DFT results

With DFT-r2SCAN, we obtain for α-BaCaAlF7 a shear modulus G of 30 GPa and an E-modulus of 80 GPa.
With DFT-HSE06, we obtain for Ga4GeSb2Te (I-42m) (temperature: 300) a HSE06 κ_ph(300 K) along the crystallographic c axis from the Peierls–Boltzmann equation of 12.04 W/(m K).
Calculations on Tb2Ni2In (Cmmm) with DFT-r2SCAN yield a minimum over directions of the phonon-limited resistivity ρ at room temperature (r2SCAN, with SOC correction if any) of 13.27 μΩ cm.
Calculations on Cu3PSe4 (Pmn21) with DFT-r2SCAN yield a shear modulus G of 31 GPa and an E-modulus of 82 GPa.
With r2SCAN+rVV10, we obtain for TlAgCdTe3 (Cm) a formation energy from the elements of -0.24 eV atom⁻¹.
With DFT-r2SCAN, we obtain for Zr2Co12P7 (P-6) a D_calc of 7.66 g cm⁻³, an energy above the lowest-energy combination of other phases of -7 meV atom⁻¹, a cohesive energy per atom of 5.10 eV atom⁻¹ and an electronic density of states at the Fermi level N(E_F) of 0.34 per eV per atom.
Calculations on Th3Hg2C (Cmmm) with DFT-r2SCAN yield a net magnetic moment μ of 0.00 Bohr magnetons per atom.
With DFT-HSE06, we obtain for YVO2(SeO3)2 (P21/c) a formation energy from the elements of -1.91 eV atom⁻¹.